Computed values

We ran r²SCAN on intermetallic ScLiGa2 (space group R-3m) and found that its density ρ is 4.531 g/cm³, its mean nearest-neighbor separation is 2.619 Å, its unit cell dimension a is 4.207 Å, its lattice parameter c is 13.72 Å and its average nearest-neighbor distance at the 6-coordinate Li site is 2.517 Å.

We ran r²SCAN on intermetallic HfTi2Fe6Sn3 (space group Immm) and found that its heat of formation is -0.05 eV atom⁻¹.

We ran r²SCAN on intermetallic Nb5Mo (space group Cmmm) (-2.4% uniaxial strain parallel to [010]) and found that its V/N is 17.5 Å3/atom.

We ran GGA-PBEsol on SnCdSeTe (space group P4mm) and found that its V/N is 26.9 Å3/atom.

We ran MACE-MPA-0 (machine-learned potential) on KNaAg2Te2 (potassium sodium silver telluride) (space group P-3m1) (remark: without LO-TO splitting) and found that its highest optical phonon frequency at Γ is 146 cm-1.

We ran PET-OMat-S (machine-learned potential) on ZnTlAlS3Te (space group P1) and found that its shear modulus (VRH average) is 19.03 GPa, its aggregate Young's modulus Y (VRH) is 48.10 GPa, its maximum zone-centre vibrational frequency of the computational cell is 405.4 cm-1, its Poisson's ratio from the Hill-averaged bulk and shear moduli is 0.264, its aggregate compressional wave velocity VP is 3.536 km s⁻¹ and its transverse wave speed cT in a polycrystalline solid is 2.003 km s⁻¹.

When Cu2GeS2Se (space group Imm2) (under biaxial strain of +1% in the (001) plane, other dimensions fixed) is calculated with GGA-PBEsol (remark: without LO-TO splitting), the highest optical phonon frequency at Γ is 365 cm-1.

When SrBaNI (space group P63mc) is calculated with PET-OMAD-S (machine-learned potential), the lowest ω_opt(Γ) (< 0 if imaginary) is 30.02 cm-1, the directionally averaged lattice thermal conductivity κL at 300 K is 1.422 W/m-K, the κph(300 K) perpendicular to the c axis is 1.690 W/m-K, the c-axis component of the lattice thermal conductivity tensor at 300 K is 0.887 W/m-K and the direction-averaged lattice contribution to the thermal conductivity at 300 K with every element isotopically pure is 1.423 W/m-K.